Computed values

At the transition-state theory on optB88-vdW//r²SCAN+rVV10 level, the reaction MoO2Br2 → MoOBr2* + O* at a full inhibitor layer of acetylacetone (enol) (bound by Hacac → C5H7O2* + ½ H2; 3.3 per nm²) on bare Mo(110) (1.54 nm² cell, gas at 10 Pa) (remark: not checked against measurements; from a constrained structure, not a true saddle; the adsorbed precursor is ionized, so this holds only at about one per cell; the top may be a constrained point on the way into the layer; with estimated vibrations) shows an Arrhenius parameter E_a for the rate constant from the adsorbed state at 400 °C of 0.76 eV, a log10[k(400 °C)/s⁻¹] for the adsorbed precursor state reacting of 6.7 and a log10 of the forward rate per site in s⁻¹ at 400 °C, ignoring the reverse reaction of -0.7.
At the a collision-limit estimate on ωB97M-V//PBE0-D3(BJ) with Lindemann falloff level, the gas-phase reaction Al(CH3CH(CH2)CH3)Br2 → Al(CH3CH(CH2)CH3)Br + Br (remark: not checked against measurements) shows a log k upper limit (base 10, k in s⁻¹) at 300 °C and 100 Pa N₂ of -21.7.